Computed values

Q: What does r²SCAN give for an ordered alloy with Y substituting for 1 of 6 Al atoms in AlN in P6_3mc, hexagonal (wurtzite structure, neutral Al5YN6 cell of symmetry P31m, in shear on (10-10) along [-12-10], other stresses relaxed)?
A: The relative change in shear-plane spacing at 21% shear strain is 2.8 %, the relative change in shear-plane spacing at 24.5% shear strain is 3.5 %, the relative change in shear-plane spacing at 28% shear strain is 4.0 % and the relative change in shear-plane spacing at 31.5% shear strain is 4.4 %.